- gas-phase abstraction Ni(EtCp)2 + OH → Ni(cyclo[C(CH2CH2)CHCHCHCH])(EtCp) + H2O: r²SCAN-D4 on a saddle from the learned potential OrbMol-v2 (remark: not checked against measurements; DFT didn't confirm this saddle) doublet transition-state energy without ZPE, relative to the free reactants -11.3 kJ/mol
- oxidative addition MoBr₄(g) + CH₃CH₂I(g) → Mo(C₂H₅)Br₄I(g): r²SCAN-D4 on a saddle from the learned potential OrbMol-v2 (remark: not checked against measurements; DFT didn't confirm this saddle; backside and radical paths weren't searched) triplet transition-state electronic energy versus separated reactants 144.9 kJ/mol
- the gas-phase addition WOF4 + HCOOH → W(HCOO)(OH)F4: PW6B95-D3(BJ) on a saddle from the learned potential OrbMol-v2 (remark: not checked against measurements; DFT didn't confirm this saddle) singlet transition-state energy without ZPE relative to the free reactants 7.1 kJ/mol
- abstraction reaction SiH(CH₃)₃ + F → Si(CH₃)₃ + HF in the gas phase: ωB97M-V on a saddle from the learned potential OrbMol-v2 (remark: not checked against measurements; DFT didn't confirm this saddle) doublet transition-state energy without ZPE, relative to the free reactants -5.7 kJ/mol
- gas-phase ligand-exchange reaction Ti(CH₃)₃Cl + Al(CH₃)₃ → Ti(CH₃)₄ + Al(CH₃)₂Cl: PBE0-D3(BJ) on a saddle from the learned potential OrbMol-v2 (remark: not checked against measurements; DFT didn't confirm this saddle) singlet transition-state energy without ZPE relative to the free reactants -43.7 kJ/mol